First-principles data

* TiNbRu2 in P4/mmm: PET-OMAD-S (machine-learned potential) G<sub>H</sub> 69.09 GPa, Hill-averaged Young's modulus 188.0 GPa, single-crystal elastic constant C11 324.9 GPa, single-crystal elastic constant C12 160.1 GPa, single-crystal elastic constant C13 187.8 GPa, single-crystal elastic constant C33 305.2 GPa
* Y<sub>2</sub>Cu<sub>2</sub>GeSn in P-6m2: SevenNet-l3i5 (machine-learned potential) G<sub>H</sub> 36.63 GPa, Hill-averaged Young's modulus 95.11 GPa, single-crystal elastic constant C11 155.8 GPa, single-crystal elastic constant C12 71.53 GPa, single-crystal elastic constant C13 57.42 GPa, single-crystal elastic constant C33 77.92 GPa
* NaCuAl2Se4 in I-4: DFT-PBEsol G<sub>H</sub> 15.23 GPa, Hill-averaged Young's modulus 41.74 GPa, single-crystal elastic constant C11 71.98 GPa, single-crystal elastic constant C12 44.61 GPa, single-crystal elastic constant C13 47.11 GPa
* Zn<sub>2</sub>CaSrCl<sub>8</sub> in I-4: PET-MAD-S 1.6 (machine-learned potential) G<sub>H</sub> 15.79 GPa, Hill-averaged Young's modulus 41.91 GPa, maximum phonon frequency at Γ (simulation cell) 292.7 1/cm, ΔH<sub>mix</sub> relative to SrZnCl<sub>4</sub> (I41/a) and CaZnCl<sub>4</sub> (I41/a) 2.762 meV atom⁻¹, Poisson's ratio (Voigt–Reuss–Hill average) 0.327, v<sub>L</sub> (polycrystal) 4.464 km/s
* NiSn2 in Fm-3m: PET-OMat-S (machine-learned potential) G<sub>H</sub> 21.45 GPa, Hill-averaged Young's modulus 58.34 GPa, single-crystal elastic constant C11 117.7 GPa, single-crystal elastic constant C12 45.36 GPa, single-crystal elastic constant C44 14.91 GPa, Poisson's ratio (Voigt–Reuss–Hill average) 0.360
* HfZrPt4Ni2 in I4/mmm: PET-OMat-S (machine-learned potential) G<sub>H</sub> 100.3 GPa, Hill-averaged Young's modulus 260.2 GPa, maximum phonon frequency at Γ (simulation cell) 209.6 1/cm, ΔH<sub>mix</sub> relative to HfPt<sub>2</sub>Ni (P4/mmm) and ZrPt<sub>2</sub>Ni (P4/mmm) 1.405 meV atom⁻¹, Poisson's ratio (Voigt–Reuss–Hill average) 0.297, v<sub>L</sub> (polycrystal) 4.694 km/s
* Ag<sub>2</sub>InAu in P4/mmm: PET-OMat-S (machine-learned potential) G<sub>H</sub> 11.72 GPa, Hill-averaged Young's modulus 33.32 GPa, single-crystal elastic constant C11 87.64 GPa, single-crystal elastic constant C12 60.35 GPa, single-crystal elastic constant C13 67.61 GPa, single-crystal elastic constant C33 71.24 GPa
* AgCoSe2 in I-42d: MACE-MPA-0 (machine-learned potential) G<sub>H</sub> 9.10 GPa, Hill-averaged Young's modulus 25.82 GPa, Poisson's ratio (Voigt–Reuss–Hill average) 0.419, v<sub>L</sub> (polycrystal) 3.321 km/s, aggregate shear-wave velocity V<sub>S</sub> 1.240 km/s, elastic Debye temperature θ<sub>D</sub> 147.8 K
* Al4S4IClBr2 in P1: rVV10 G<sub>H</sub> 8.73 GPa, Hill-averaged Young's modulus 22.27 GPa, maximum phonon frequency at Γ (simulation cell) 523.3 1/cm, ΔH<sub>mix</sub> relative to Al<sub>2</sub>S<sub>2</sub>ClBr (Cm) and Al<sub>2</sub>S<sub>2</sub>IBr (Cm) -0.509 meV atom⁻¹, Poisson's ratio (Voigt–Reuss–Hill average) 0.276
* KFrI<sub>2</sub> in R-3m: PET-MAD-S 1.6 (machine-learned potential) G<sub>H</sub> 4.61 GPa, Hill-averaged Young's modulus 11.89 GPa, single-crystal elastic constant C11 13.25 GPa, single-crystal elastic constant C12 5.16 GPa, single-crystal elastic constant C13 8.08 GPa, single-crystal elastic constant C33 18.70 GPa
* Ti<sub>2</sub>N<sub>2</sub>S in I4/mmm: SG4 G<sub>H</sub> 36.35 GPa, Hill-averaged Young's modulus 100.6 GPa, single-crystal elastic constant C11 186.2 GPa, single-crystal elastic constant C12 141.8 GPa, single-crystal elastic constant C13 107.5 GPa
* Sn<sub>5</sub>PbTe<sub>6</sub> in C2/m: DFT-PBEsol G<sub>H</sub> 29.87 GPa, Hill-averaged Young's modulus 73.84 GPa, Poisson's ratio (Voigt–Reuss–Hill average) 0.236, v<sub>L</sub> (polycrystal) 3.541 km/s, aggregate shear-wave velocity V<sub>S</sub> 2.082 km/s, elastic Debye temperature θ<sub>D</sub> 217.6 K
* Hf<sub>3</sub>C<sub>2</sub>N in I4/mmm: PET-OMAD-S (machine-learned potential) G<sub>H</sub> 169.5 GPa, Hill-averaged Young's modulus 412.1 GPa, single-crystal elastic constant C11 458.5 GPa, single-crystal elastic constant C12 175.6 GPa, single-crystal elastic constant C13 90.76 GPa, single-crystal elastic constant C33 542.6 GPa
* Cs4AuIBrCl in P2/m: DFT-PBEsol G<sub>H</sub> 5.27 GPa, Hill-averaged Young's modulus 13.73 GPa, maximum phonon frequency at Γ (simulation cell) 104.2 1/cm, ΔH<sub>mix</sub> relative to Cs<sub>4</sub>AuBr<sub>2</sub>Cl (P2/m) and Cs<sub>4</sub>AuI<sub>2</sub>Cl (P2/m) 0.625 meV atom⁻¹, Poisson's ratio (Voigt–Reuss–Hill average) 0.302, v<sub>L</sub> (polycrystal) 2.080 km/s
* Cd<sub>7</sub>STe<sub>6</sub> in R-3m: PET-OMAD-S (machine-learned potential) G<sub>H</sub> 21.63 GPa, Hill-averaged Young's modulus 57.38 GPa, single-crystal elastic constant C11 81.31 GPa, single-crystal elastic constant C12 40.08 GPa, single-crystal elastic constant C13 44.58 GPa, single-crystal elastic constant C33 75.44 GPa
* MgK<sub>2</sub>Br<sub>2</sub>I<sub>2</sub> in I4/mmm: DFT-PBEsol G<sub>H</sub> 7.64 GPa, Hill-averaged Young's modulus 19.96 GPa, single-crystal elastic constant C11 35.38 GPa, single-crystal elastic constant C12 9.79 GPa, single-crystal elastic constant C13 8.97 GPa, single-crystal elastic constant C33 29.01 GPa